DFT results

Compound, Symmetry, Case, Functional, Result
Rb2CuAuCl6, I4/mmm, -, HSE06, theoretical minimum direct energy gap 0.70 eV
La2Pt2I, P-6m2, -, r2SCANh, density 8.67 g/cm^3
Ti2NbAu, P4_2/mmc, "wavelength: 633, thickness: 10", r2SCAN, chroma C* 6; α_sol (flat surface) 33 %; visible light transmittance of a film 10 nm thick 19 %; width of the spectral range with hyperbolic behavior 0.00 eV; reflectance contrast between polarisations at 633 nm 1 points; ⟨σ_abs⟩/V over the 400–700 nm band for a small sphere in H₂O 14.6 μm² per μm³
Ag2BaSnTe4, I-42m, -, r2SCAN+rVV10, density 6.11 g/cm^3; signed distance to the hull of all other phases (positive above) 44 meV atom⁻¹; cohesive energy per atom 3.37 eV atom⁻¹; electronic density of states at the Fermi level N(EF) 0.03 per eV per atom